Computed values

4H-silicon carbide, Cl on the C site complexed with the Si vacancy (Cl_C–V_Si), 4H polytype, charge +1, spin 1, on the hexagonal site of Si and the quasi-cubic site of C, about Cs symmetry, nucleus: Cl with 3 Si at 2.26 to 2.29 Å, part of the defect, 3.05 Å from the atom with the most spin
functional: DD-PBE0 on HSE06 geometries
remark: the isotropic part lacks core polarization
Fermi contact term for ³⁵Cl: -8.25 MHz
anisotropic HFCC b for ³⁵Cl (A∥ = a_iso + 2b): -0.15 MHz

alpha-aluminum oxide, Cl on the O site complexed with the Al vacancy (Cl_O–V_Al), charge -1, spin 1/2, about C1 symmetry, nucleus: Cl with 3 Al at 2.18 to 2.37 Å, part of the defect, 2.63 Å from the atom with the most spin
functional: r2SCAN on HSE06 geometries
remark: the isotropic part lacks core polarization; in a test radical the isotropic part was over 25% off the all-electron value
Fermi contact term for ³⁵Cl: 49.3 MHz
anisotropic HFCC b for ³⁵Cl (A∥ = a_iso + 2b): 14.5 MHz

C (Fd-3m), Cl on C's site, charge -1, spin 1, about C2v symmetry, nucleus: Cl with 4 C at 1.73 to 2.08 Å, part of the defect, 2.08 Å from the atom with the most spin
functional: r2SCAN on HSE06 geometries
remark: the isotropic part lacks core polarization; in a test radical the isotropic part was over 25% off the all-electron value
Fermi contact term for ³⁵Cl: 250 MHz
anisotropic HFCC b for ³⁵Cl (A∥ = a_iso + 2b): -16.1 MHz